Relaxed structures from a DFT study of gaseous Pt(OH)(hfac); name: (hexafluoroacetylacetonato)(hydroxo)platinum

They can include metastable forms and fragments. An ion may have rearranged or come apart. Learned potentials proposed many of the starting structures.

The neutral form of Pt(OH)(hfac) (5 C, 6 F, 2 H, 3 O and 1 Pt atoms, singlet), relaxed in ωB97X-D3(BJ):
17
pbc="F F F"
Pt 0.519 -0.726 2.263
O 0.087 -0.585 4.11
H 0.396 0.244 4.501
F 1.214 -1.019 -3.014
C 1.664 -1.472 -1.834
F 1.529 -2.803 -1.819
F 2.968 -1.175 -1.744
C 0.9 -0.848 -0.645
O 1.278 -1.288 0.466
C -0.096 0.112 -0.89
C -0.811 0.703 0.142
C -1.902 1.746 -0.185
F -1.623 2.908 0.42
F -3.091 1.314 0.25
F -1.996 1.974 -1.503
O -0.718 0.52 1.398
H -0.318 0.397 -1.915

The cation of Pt(OH)(hfac) (5 C, 6 F, 2 H, 3 O and 1 Pt atoms, charge +1, doublet), relaxed in ωB97X-D3(BJ):
17
pbc="F F F"
Pt 0.496 -0.028 2.362
O -0.45 0 3.947
H -1.427 0.032 3.918
F -2.416 0.114 -1.964
C -2.466 0.092 -0.636
F -3.072 1.193 -0.196
F -3.143 -0.982 -0.235
C -1.034 0.036 -0.035
O -1.086 0.034 1.25
C 0.082 -0.005 -0.862
C 1.387 -0.052 -0.367
C 2.602 -0.086 -1.327
F 3.317 -1.181 -1.076
F 3.347 0.996 -1.108
F 2.201 -0.1 -2.596
O 1.733 -0.067 0.864
H -0.071 0.003 -1.94

The anion of Pt(OH)(hfac) (5 C, 6 F, 2 H, 3 O and 1 Pt atoms, charge -1, doublet), relaxed in ωB97X-D3(BJ):
17
pbc="F F F"
Pt 0.957 -1.147 2.204
O 1 -1.231 4.171
H 1.558 -0.503 4.468
F -2.037 2.311 -1.116
C -1.736 2.032 0.174
F -1.224 3.16 0.706
F -2.901 1.783 0.801
C -0.749 0.844 0.347
O -0.494 0.583 1.53
C -0.272 0.226 -0.831
C 0.623 -0.853 -0.812
C 1.069 -1.44 -2.173
F 0.773 -2.752 -2.253
F 2.403 -1.319 -2.334
F 0.491 -0.842 -3.238
O 1.153 -1.451 0.15
H -0.614 0.597 -1.793

The neutral form of Pt(hfac) (5 C, 6 F, 1 H, 2 O and 1 Pt atoms, doublet), relaxed in ωB97X-D3(BJ):
15
pbc="F F F"
Pt 2.453 -0.255 1.645
F -2.16 -0.407 2.602
C -1.739 0.582 1.798
F -1.703 1.716 2.511
F -2.648 0.736 0.823
C -0.327 0.248 1.257
O 0.528 0.202 2.185
C -0.179 0.033 -0.123
C 1.001 -0.3 -0.809
C 0.926 -0.503 -2.342
F -0.304 -0.296 -2.836
F 1.29 -1.755 -2.654
F 1.765 0.344 -2.956
O 2.173 -0.476 -0.374
H -1.077 0.132 -0.727

The cation of Pt(hfac) (5 C, 6 F, 1 H, 2 O and 1 Pt atoms, charge +1, singlet), relaxed in ωB97X-D3(BJ):
15
pbc="F F F"
Pt 0.614 2.775 0.177
F 0.284 0.035 -3.429
C 0.897 -0.52 -2.387
F 2.215 -0.486 -2.569
F 0.498 -1.781 -2.256
C 0.55 0.297 -1.11
O 0.904 1.523 -1.232
C -0.066 -0.311 -0.019
C -0.402 0.363 1.153
C -1.097 -0.379 2.329
F -2.272 0.199 2.562
F -0.327 -0.286 3.41
F -1.284 -1.66 2.026
O -0.214 1.601 1.43
H -0.301 -1.372 -0.086

The anion of Pt(hfac) (5 C, 6 F, 1 H, 2 O and 1 Pt atoms, charge -1, triplet), relaxed in ωB97X-D3(BJ):
15
pbc="F F F"
Pt 2.701 -0.27 1.812
F -2.188 -0.396 2.598
C -1.744 0.586 1.785
F -1.727 1.724 2.505
F -2.68 0.747 0.823
C -0.327 0.249 1.244
O 0.527 0.199 2.145
C -0.21 0.039 -0.145
C 0.99 -0.297 -0.803
C 0.915 -0.509 -2.34
F -0.314 -0.305 -2.868
F 1.272 -1.768 -2.666
F 1.755 0.326 -2.982
O 2.138 -0.465 -0.357
H -1.108 0.138 -0.75
